First-principles data

crystal & space group & theory & result \\
\hline
V5O9B & Cmc2_1 & r²SCAN+U & distance to the next valence band of its spin 0.00 eV \\
C5H11NO2 & Pnma & r²SCAN+rVV10 & volume 7.5 Å³/atom \\
WSiO5 & C2/c & r²SCAN & field gradient Vzz (W) -10.4 ×10²¹ V/m²; field gradient's asymmetry (W) 0.91; field gradient Vzz (Si) 1.36 ×10²¹ V/m²; field gradient's asymmetry (Si) 0.73 \\
V2CdCs2O6Cl2 & Cm & r²SCAN+SOC & valence spin splitting 0.00 meV; conduction spin splitting 2 meV \\